We ran r2SCAN+rVV10 on the Ni_2 cluster on a 1T-PtSe<sub>2</sub> monolayer (most stable three-dimensional or standing geometry) and found that its minimum Ni-Ni interatomic distance in the cluster is 2.27 Å, its shortest distance to a surface Se atom is 2.19 Å, its total Bader charge of the cluster is 0.51 e, its total Hirshfeld spin moment of the cluster is 1.2 μB and its E<sub>adh</sub>, frozen free-cluster reference (positive = bound) is 2.67 eV.
When Ni_2 on bare wz-ZnO(10-10) (energetically preferred flat adsorption geometry) is calculated with r2SCAN+rVV10, the minimum Ni-Ni interatomic distance in the cluster is 2.27 Å, the shortest distance to a surface O atom is 1.88 Å, the total Bader charge of the cluster is 0.42 e, the total Hirshfeld spin moment of the cluster is 2.2 μB and the E<sub>adh</sub>, frozen free-cluster reference (positive = bound) is 4.19 eV.